Calculated properties

According to one-shot HSE06 on r2SCAN+rVV10 orbitals and geometries, a substrate-free HfO2 film 8 cation layers thick, cut parallel to the (110) plane of the monoclinic P21/c crystal (with 1 HF taken up on each face per 38 Å² cell) (remark: not checked against measurements; sensitive to the arrangement of H; the k-mesh can miss a band edge) has a VBM depth below the mean vacuum level of the two faces of 8.46 eV, a χ (mean of both faces) of 2.59 eV and a theoretical bandgap energy (counting any surface states) of 5.9 eV.
According to r2SCAN+rVV10, a substrate-free ZrO2 film 2 cation layers thick, cut parallel to the (001) plane of the monoclinic P21/c crystal (with 2 H2O taken up on each face per 27 Å² cell) (remark: the same calculation in HSE06 missed its lab check; sensitive to the arrangement of H; the k-mesh can miss a band edge) has a mean bulk-based ionization potential (IP) of the top and bottom surfaces of 6.38 eV.